First-principles data

rev-vdW-DF2 predicts that substitutional Hf at a top-layer Al site of the Al-terminated NiAl(100) surface has a Δz of Hf from the topmost clean-surface atoms (positive outward) of 0.37 Å, a distance of Hf from the ideal lattice position of 0.37 Å, a nearest Hf–Ni separation of 2.64 Å, a nearest Hf–Al separation of 2.93 Å, an AIM atomic charge q_Hf of 1.09 e and a Δr_max (host atoms) of 0.07 Å.